Simulation summary

crystal & symmetry & system & method & remark & result \\
\hline
Zr2GeN & P6_3/mmc, no. 194 & - & hybrid DFT (HSE06) & - & volume 15.7 Å³/atom \\
skippenite (Bi2Se2Te) & R-3m, no. 166 & -0.75% equibiaxial strain in (0001) & DFT-LDA & - & lowest optical phonon at the zone centre (negative if imaginary) 46.17 cm⁻¹ \\
HfNbVN3 & P312, no. 149 & - & DFT-LDA & doubtful: it includes the strain energy of another functional's geometry & formation energy -1.69 eV/atom \\
Au10InSn & C2/m, no. 12 & - & DFT (PBEsol) & - & formation energy -0.06 eV/atom \\
V4Mo3W & Fmmm & - & DFT (r2SCAN) & - & volume 14.4 Å³/atom \\
PdAuAg & I4mm, no. 107 & - & optB88-vdW & - & density of states within about 0.2 eV of the Fermi level 0.404 states/eV per atom; mean Fermi velocity 7.790 10⁵ m/s; Drude plasma energy (mean over directions) 6.788 eV; Drude plasma energy (in the basal plane) 6.972 eV; Drude plasma energy (along c) 6.404 eV; resistivity times mean free path, ρλ (mean over directions) 9.770 10⁻¹⁶ Ω m² \\
B5P2As2Sb & R3m, no. 160 & - & hybrid DFT (HSE06) & - & formation energy -0.09 eV/atom \\
TaW3Mo3Al & R3, no. 146 & - & DFT (PBEsol) & - & bulk modulus 257 GPa \\
LaRu & Pm-3m, no. 221 & - & rev-vdW-DF2 & - & Poisson's ratio (Hill average) 0.389; longitudinal speed of sound in a polycrystal 3.828 km/s; transverse speed of sound in a polycrystal 1.630 km/s; elastic Debye temperature 195.6 K \\
VWTaO6 & P4_2nm, no. 102 & - & DFT (PBEsol) & not the ground state & computed band gap 0.00 eV \\
TiRuCoGa & F-43m, no. 216 & at 2 GPa & rSCAN & - & volume 12.9 Å³/atom \\
TaV2MoO6 & R3, no. 146 & at 5 GPa & DFT (PBEsol) & doubtful: it relaxed to a cell whose proportions differ from the given one's by over 8% & volume 10.1 Å³/atom \\
TaNb2P5 & Cmc21 & - & DFT (PBEsol) & - & density 6.317 g/cm³; mean distance to the nearest neighbour 2.344 Å; lattice constant a 4.901 Å; lattice constant b 10.49 Å; lattice constant c 10.67 Å; mean distance from the P site to its first shell of neighbours 2.445 Å \\
HfSnO4 & P2/c, no. 13 & - & DFT (r2SCAN) & without LO-TO splitting & highest zone-center phonon 789 cm-1 \\
In3Ga2N4As & R3m, no. 160 & - & WC & - & density of states within about 0.2 eV of the Fermi level 0.041 states/eV per atom \\
FrAu2CuS2 & C2/m, no. 12 & - & r²SCAN+D3(BJ) & doubtful: it includes the strain energy of another functional's geometry & formation energy -0.56 eV/atom \\
WIr5 & Cmmm, no. 65 & - & DFT (PBEsol) & - & density of states within about 0.2 eV of the Fermi level 0.650 states/eV per atom; shear modulus (Hill average) 230.6 GPa; Young's modulus (Hill average) 574.5 GPa; Poisson's ratio (Hill average) 0.246; longitudinal speed of sound in a polycrystal 5.550 km/s; transverse speed of sound in a polycrystal 3.222 km/s \\
HfTa2WC4 & Pmm2, no. 25 & - & DFT (r2SCAN) & - & density 14.32 g/cm³; mean distance to the nearest neighbour 2.218 Å; lattice constant a 3.162 Å; lattice constant b 4.476 Å; lattice constant c 6.327 Å; mean distance from the W site to its 6 nearest neighbours 2.237 Å \\
TaNbCo3Cu & R3m, no. 160 & +3% equibiaxial strain in (0001) & PET-OMat-S (machine-learned potential) & - & energy relative to the unstrained cell 24.58 meV/atom; mean in-plane stress, positive in tension 9.639 GPa \\
CsTiO6Cl & P312, no. 149 & - & GW (G0W0@PBE) & - & computed smallest direct gap 3.396 eV \\
SrMgPtGe2 & I-4m2, no. 119 & ε_biax = +2.25% in the (001) plane, all other strains zero & HSE12 & without LO-TO splitting & highest zone-center phonon 274 cm-1 \\
MnFeAl4 & P4/mmm & - & hybrid DFT (HSE06) & - & volume 12.8 Å³/atom \\
La2PdAgGe2 & P-6m2, no. 187 & - & DFT (r2SCAN) & - & volume 23.8 Å³/atom \\
Ti3WC3N & R3m, no. 160 & - & DFT (r2SCAN) & - & volume 10.0 Å³/atom \\
TaB & Cmcm & - & hybrid DFT (HSE06) & without LO-TO splitting & highest zone-center phonon 608 cm-1 \\
RuNiCu4 & P4/mmm, no. 123 & - & hybrid DFT (HSE06) & - & lowest optical phonon at the zone centre (negative if imaginary) 77.04 cm⁻¹ \\
Cs5RbCl2Br4 & C2/m, no. 12 & - & DFT (r2SCAN) & - & electron effective mass 0.40 m_e \\
KRb3AuICl2 & Pm, no. 6 & - & PBEsol+D3(BJ) & - & volume 35.8 Å³/atom \\
In2GaAlSb4 & I-4, no. 82 & - & DFT (r2SCAN) & - & formation energy -0.24 eV/atom \\
Au3CuAg2 & C2/m & - & PET-MAD-S 1.6 (machine-learned potential) & - & shear modulus (Hill average) 29.52 GPa; Young's modulus (Hill average) 81.49 GPa; highest zone-centre vibration of the computed cell 170.6 cm⁻¹; energy of mixing from AuCu and AuAg in the P4/mmm structure 33.95 meV/atom; Poisson's ratio (Hill average) 0.380; longitudinal speed of sound in a polycrystal 3.244 km/s \\
Pt5Tl & Cmmm & - & WC & - & density of states within about 0.2 eV of the Fermi level 0.994 states/eV per atom \\
HgSc4As4Se & R3m & -1.5% uniaxial strain along [11-20] & DFT (PBEsol) & without LO-TO splitting & highest zone-center phonon 297 cm-1 \\